Simulation summary

- Rb4HfSe4 (space group I-42m): RS-DDH computed direct band gap 4.389 eV
- W3TiC2Ge2 (space group P3m1): r²SCAN elastic tensor component C33 322.4 GPa, elastic tensor component C44 153.9 GPa, ν (Hill average) 0.311, polycrystalline longitudinal sound velocity 5.413 km/s, v_t (polycrystal) 2.835 km/s, θ_D^el 398.8 K